Computed values

r²SCAN predicts that La₂TiAu₄O₂ (Cmcm, orthorhombic) has a ρ_calc of 10.52 g/cm³, an E_compound − E_competing phases of 187 meV atom⁻¹, a cohesive energy of 5.14 eV/atom and a total DOS at the Fermi energy of 0.48 per eV per atom.

r2SCAN+U predicts that CoRu2O4 (Fd-3m) has a ρ_calc of 6.99 g/cm³, an E_compound − E_competing phases of 100 meV atom⁻¹ and a total DOS at the Fermi energy of 0.34 per eV per atom.

r²SCAN gives PrZn₃ (Pnma, orthorhombic) a ρ_calc of 7.14 g/cm³, an E_compound − E_competing phases of 15 meV atom⁻¹ and a total DOS at the Fermi energy of 0.62 per eV per atom.

r²SCAN predicts that VWCr₂ (P4/nmm, tetragonal) has a ρ_calc of 10.14 g/cm³, an E_compound − E_competing phases of 28 meV atom⁻¹, a cohesive energy of 4.92 eV/atom and a total DOS at the Fermi energy of 0.38 per eV per atom.

r²SCAN gives In₂WO₃ (P-1, triclinic) a ρ_calc of 7.80 g/cm³, a cohesive energy of 5.09 eV/atom and a total DOS at the Fermi energy of 0.07 per eV per atom.

r²SCAN gives Hf₂SiO₆ (C2/c, monoclinic) a ρ_calc of 7.56 g/cm³, an E_compound − E_competing phases of 52 meV atom⁻¹ and a cohesive energy of 7.34 eV/atom.

In experiments on W2B (γ, tetragonal, I4/mcm), the density is 17.14 g/cm³. r²SCAN predicts that ditungsten boride (W₂B) (I4₁/amd, tetragonal) has a ρ_calc of 17.12 g/cm³, an E_compound − E_competing phases of 28 meV atom⁻¹, a cohesive energy of 7.61 eV/atom and a total DOS at the Fermi energy of 0.40 per eV per atom.

r2SCAN+U+rVV10 gives FeZrF7 (Cmc21) a ρ_calc of 4.11 g/cm³ and an E_compound − E_competing phases of 15 meV atom⁻¹.

r²SCAN gives Y₂Ga₃ (Immm, orthorhombic) a ρ_calc of 5.95 g/cm³, an E_compound − E_competing phases of 105 meV atom⁻¹, a cohesive energy of 4.02 eV/atom and a total DOS at the Fermi energy of 0.57 per eV per atom.

r²SCAN gives SrFeN (Cmcm) a ρ_calc of 4.33 g/cm³, an E_compound − E_competing phases of 123 meV atom⁻¹ and a cohesive energy of 4.25 eV/atom.

r²SCAN predicts that Fe₂CoPt (P4/mmm, tetragonal) has a ρ_calc of 11.96 g/cm³, an E_compound − E_competing phases of 62 meV atom⁻¹, a cohesive energy of 5.15 eV/atom and a total DOS at the Fermi energy of 0.46 per eV per atom.

In the lab, VC (Fm-3m) shows a cohesive energy of 338 kcal/mol. In the lab, VC (NaCl type, Fm-3m) shows a density of 5.81 g/cm³ (theoretical (from lattice)). r²SCAN predicts that rock-salt VC (Fm-3m) (no spin) has a ρ_calc of 5.87 g/cm³, a cohesive energy of 6.68 eV/atom and a total DOS at the Fermi energy of 0.537 per eV per atom.

r2SCAN+rVV10 predicts that CoSiTe₄ (Cmcm, orthorhombic) has a ρ_calc of 6.49 g/cm³, a cohesive energy of 3.33 eV/atom and a total DOS at the Fermi energy of 0.299 per eV per atom.

r2SCAN+U predicts that NiScRhO₅ (P-1, triclinic) has a ρ_calc of 5.45 g/cm³, an E_compound − E_competing phases of 108 meV atom⁻¹ and a total DOS at the Fermi energy of 0.21 per eV per atom.

r2SCAN+rVV10 predicts that NiSi₂S₅ (Pnma, orthorhombic) has a ρ_calc of 2.90 g/cm³, an E_compound − E_competing phases of 154 meV atom⁻¹ and a cohesive energy of 4.28 eV/atom.

r2SCAN+rVV10 gives Ga3S7 (Cc) a ρ_calc of 3.09 g/cm³, an E_compound − E_competing phases of 74 meV atom⁻¹ and a cohesive energy of 3.60 eV/atom.

r2SCAN+rVV10 predicts that barium zirconium selenide (BaZrSe₃) (Pnma, orthorhombic) has a ρ_calc of 5.65 g/cm³, an E_compound − E_competing phases of -35 meV atom⁻¹ and a cohesive energy of 5.23 eV/atom.

r²SCAN gives Sr3In2N4 (C2/m) (no spin) a ρ_calc of 5.44 g/cm³ and a cohesive energy of 3.82 eV/atom.

r2SCAN+rVV10 predicts that KTlBr₄ (I4₁/a, tetragonal) has a ρ_calc of 4.49 g/cm³, an E_compound − E_competing phases of -16 meV atom⁻¹ and a cohesive energy of 2.60 eV/atom.

r2SCAN+rVV10 gives Sc₂Te₂S (C2/m, monoclinic) a ρ_calc of 4.55 g/cm³, an E_compound − E_competing phases of 17 meV atom⁻¹ and a cohesive energy of 4.98 eV/atom.

r2SCAN+rVV10 gives V₅Se₆ (P-31m, trigonal) a ρ_calc of 5.84 g/cm³, an E_compound − E_competing phases of 9 meV atom⁻¹ and a cohesive energy of 4.77 eV/atom.

r2SCAN+rVV10 gives LaBiO₂ (P-1, triclinic) a ρ_calc of 7.77 g/cm³, an E_compound − E_competing phases of 45 meV atom⁻¹, a cohesive energy of 5.71 eV/atom and a total DOS at the Fermi energy of 0.04 per eV per atom.

r²SCAN predicts that MgFe3Al2 (P-3m1) (no spin) has a ρ_calc of 5.53 g/cm³, a cohesive energy of 3.41 eV/atom and a total DOS at the Fermi energy of 2.029 per eV per atom.

r²SCAN gives Co₇B (Im-3m, cubic) a ρ_calc of 8.51 g/cm³, an E_compound − E_competing phases of 212 meV atom⁻¹, a cohesive energy of 4.78 eV/atom and a total DOS at the Fermi energy of 0.65 per eV per atom.

PBEsol gives Co₃Ni (P6₃/mmc, hexagonal) a ρ_calc of 9.43 g/cm³, an E_compound − E_competing phases of -11 meV atom⁻¹ and a total DOS at the Fermi energy of 0.62 per eV per atom.

r²SCAN gives HfTi2O6 (Pca21) a ρ_calc of 6.41 g/cm³, an E_compound − E_competing phases of 13 meV atom⁻¹ and a cohesive energy of 7.11 eV/atom.

optB86b-vdW gives W4Sb2Se8S3 (R3) a ρ_calc of 6.79 g/cm³ and an E_compound − E_competing phases of 130 meV atom⁻¹.

r2SCAN+U predicts that MgCoPdO₃ (R3m, rhombohedral) has a ρ_calc of 6.45 g/cm³, an E_compound − E_competing phases of 131 meV atom⁻¹ and a total DOS at the Fermi energy of 0.08 per eV per atom.

r²SCAN predicts that Ca2MnAl3 (P4332) has a ρ_calc of 2.84 g/cm³, an E_compound − E_competing phases of 41 meV atom⁻¹, a cohesive energy of 3.31 eV/atom and a total DOS at the Fermi energy of 0.55 per eV per atom.

r²SCAN gives Sr₅GeP₂ (I-4, tetragonal) (spin-restricted) a ρ_calc of 3.53 g/cm³, a cohesive energy of 3.41 eV/atom and a total DOS at the Fermi energy of 0.078 per eV per atom.

r²SCAN predicts that Co₆RhPt (P-6m2, hexagonal) has a ρ_calc of 11.44 g/cm³, an E_compound − E_competing phases of 17 meV atom⁻¹, a cohesive energy of 4.98 eV/atom and a total DOS at the Fermi energy of 0.81 per eV per atom.

r²SCAN predicts that TiTa₂AgZnSn₂Ge (P4/nmm, tetragonal) has a ρ_calc of 10.06 g/cm³, an E_compound − E_competing phases of 187 meV atom⁻¹, a cohesive energy of 4.49 eV/atom and a total DOS at the Fermi energy of 0.45 per eV per atom.